DFT results

titanium iridium oxide (TiIrO4) (Cmmm, #65), N_O (next to 2 Ir and 1 Ti), 3.12% N
functional: PBEsol
D(E) averaged from about 0.4 eV below to about 0.4 eV above EF: 0.361 states/eV per atom

CHf2N2Ti (P3m1, #156), Zr_Hf (site 3 of 4), 25% Zr
functional: r²SCAN
D(E) averaged from about 0.4 eV below to about 0.4 eV above EF: 0.292 states/eV per atom

niobium molybdenum nitride (NbMoN2) (P3m1, #156)
functional: r²SCAN
D(E) averaged from about 0.4 eV below to about 0.4 eV above EF: 0.318 states/eV per atom

ordered HfS0.5SeTe0.5 (P3m1, #156), Sb_Te, 1 in 4
functional: PBE+D3(BJ)
D(E) averaged from about 0.4 eV below to about 0.4 eV above EF: 0.245 states/eV per atom

ordered Si0.5Sn0.5 (Ama2, #40)
functional: r²SCAN
D(E) averaged from about 0.4 eV below to about 0.4 eV above EF: 0.343 states/eV per atom

NbMoPd2Si2 (Pmn21), neutral Si-on-Nb antisite, 24-atom cell
functional: PBE
D(E) averaged from about 0.4 eV below to about 0.4 eV above EF: 0.612 states/eV per atom

CuAuSn intermetallic (I4/mmm, #139), V_Au⁰, 30-atom cell
functional: r²SCAN
D(E) averaged from about 0.4 eV below to about 0.4 eV above EF: 0.299 states/eV per atom

Ta4W2CN5 (Pm), O substituting for N (site 5 of 5), 1 in 10
functional: r²SCAN
D(E) averaged from about 0.4 eV below to about 0.4 eV above EF: 0.320 states/eV per atom

As2CuP2Pd5 (Fmm2, #42)
functional: r²SCAN+rVV10
D(E) averaged from about 0.4 eV below to about 0.4 eV above EF: 0.587 states/eV per atom

strontium silicide (SrSi2) (P-3m1, #164)
functional: r²SCAN
D(E) averaged from about 0.4 eV below to about 0.4 eV above EF: 0.208 states/eV per atom

GaGe2SbTe5 (P3m1, #156), Si_Sb, 1 in 4
functional: optB88-vdW
D(E) averaged from about 0.4 eV below to about 0.4 eV above EF: 0.338 states/eV per atom

Ni3Al5 intermetallic (C2/m, #12)
functional: PBE
D(E) averaged from about 0.4 eV below to about 0.4 eV above EF: 0.408 states/eV per atom